DFT results

Formula, Symmetry, Theory, Volume [Å³ per atom]
InGa2TeSe2, P3m1, MACE-MPA-0+D3(BJ) (machine-learned potential), 28